Calculated properties

the reaction cyclo[CH2CH2CH2CH2CH2CH]* → cyclo[CH2CH2CH2CH2CHCH]* + H* on Mo(110) by optB88-vdW//rev-vdW-DF2 (remark: not checked against measurements) → reaction energy (each species adsorbed separately) -0.62 eV
amorphous SiO2 with 4.1 OH per nm², reaction O-H* + Hf(OiPr)4 → O-Hf(OiPr)3* + iPrOH (Hf(OiPr)4 = tetraisopropoxohafnium) at a full inhibitor layer of acetic acid (bound by AcOH + OH* → C2H3O2* + H2O; 3.4 per nm²), 1.45 nm² cell by optB88-vdW//r2SCAN+rVV10 (remark: not checked against measurements; one patch of a glass that a learned potential made; the separated products may be too high; the slab has a lower form) → reaction energy (from the separated reactants to the separated products) -0.89 eV
otherwise clean Si0.75Ge0.25(001)-(2×1) coherently strained to Si (−1.0% strain), reaction H* + H* → H2(g) (recombinative desorption) at neighbouring atoms of two dimers in one row (Si-H and Ge-H), 2.36 nm² surface cell by RPBE//r2SCAN+rVV10 (remark: not checked against measurements; one random arrangement of the alloy) → reaction energy (to the separated products) 0.82 eV, reaction energy (to the adsorbed products, before desorption) 0.84 eV, desorption energy of the gaseous product -0.03 eV
the reaction Ta(NH)Br* → Ta(NH)* + Br* on N-terminated ε-TaN(10-11) by rev-vdW-DF2 (remark: this method puts whole depositions too far uphill) → reaction energy (each species adsorbed separately) 0.17 eV